TlI (thallium iodide), isolated sheet, isotropic in-plane strain of +0.5% by DFT-r2SCAN -> hole eff. mass (directional harmonic avg.) 0.370 m_0
ScCuOS (space group Pmm2, orthorhombic) by DFT-PBE (remark: without LO-TO splitting) -> maximum zone-center phonon frequency (no LO-TO splitting) 440 cm^-1
CsLiCrO4 (space group F-43m), +3% biaxial strain in the (111) plane by HSEsol -> computed band gap 4.11 eV
WV3Si2Ge2 (space group Pm) by optB88-vdW -> volume per atom 14.6 Å^3/atom
MnBr2 (space group R-3m) by rev-vdW-DF2 (remark: not the ground state) -> elastic stiffness constant C44 5.84 GPa, largest single-site spin moment (m_max) 4.404 Bohr magnetons, Voigt-Reuss-Hill Poisson ratio ν_VRH 0.281; vs expt.: MnBr2 (trigonal, P-3m1): ordered moment = 5 μB (for Mn, 1.35 K)
silver manganese fluoride (AgMnF5) (space group Immm, orthorhombic) by PBE+U -> lattice constant a 3.915 Å, cell parameter along the b axis 6.643 Å, c lattice constant 8.051 Å
strontium zinc nitride (Sr2ZnN2) (space group I4/mmm, tetragonal), (001) in-plane biaxial strain of +2% by DFT-PBEsol (remark: without LO-TO splitting) -> maximum zone-center phonon frequency (no LO-TO splitting) 671 cm^-1
Zn2SeTe (space group P3m1, trigonal) by PET-OMat-S (machine-learned potential) -> elastic stiffness constant C44 18.79 GPa, Voigt-Reuss-Hill Poisson ratio ν_VRH 0.291, polycrystalline longitudinal elastic wave velocity v_l 3.816 km s⁻¹, v_t (polycrystal) 2.070 km s⁻¹, θ_D^el 230.4 K